Computed values

[transition-state theory on HSE06-D3(BJ)//r2SCAN+rVV10] amorphous SiO2 with 4.1 OH/nm², RuO4 adsorbed on a full inhibitor layer of trimethoxy(propyl)silane (bound by Si(nPr)(OMe)3 + H* → SiC5H13O2* + CH4O; 2.8 per nm²), 1.45 nm² periodic slab, gas held at 10 Pa (remark: not checked against measurements; one patch of a glass that a learned potential made; the slab has a lower form; with estimated vibrations): log10 of the equilibrium fractional coverage by the intact molecule, ignoring reactions (250 °C) = -8.5